Calculated properties

the gas-phase protolysis RuCl4 + HCOOH → Ru(HCOO)Cl3 + HCl | transition-state theory with Eckart tunneling on PBE0-D3(BJ)//ωB97X-D3(BJ) (remark: the same calculation in ωB97M-V missed its lab check on rates; a ground state's spin is unsure; needs a change of spin, so may be far slower; another path, which needs no crossing of spins, may set the rate) | log10 of the rate constant in cm³ molecule⁻¹ s⁻¹ (100 °C, triplet path, high-pressure limit) -16.5 | log10 of the rate constant in cm³ molecule⁻¹ s⁻¹ (200 °C, triplet path, high-pressure limit) -15.9 | log10 of the rate constant in cm³ molecule⁻¹ s⁻¹ (300 °C, triplet path, high-pressure limit) -15.4 | log10 of the rate constant in cm³ molecule⁻¹ s⁻¹ (400 °C, triplet path, high-pressure limit) -15.0
NH<sub>3</sub>-assisted Si(NHSiH<sub>3</sub>)<sub>2</sub>(NH<sub>2</sub>)-NH<sub>2</sub> + H2O reaction (aqueous Si–N cleavage, silicon nitride cluster model), 3 further explicit waters, etchant at 1 mol/L, associative path | PBE0-D3(BJ)/SMD//B3LYP-D4 (remark: this method missed its lab check; in ωB97M-V/SMD it lies below a neighboring minimum, so is no barrier from that side) | Gibbs energy of the second transition state relative to the separated reactants (2 H transfers, 25 °C) 55.3 kJ/mol | Gibbs energy of the third transition state relative to the separated reactants (Si-N breaks, 25 °C) 7.3 kJ/mol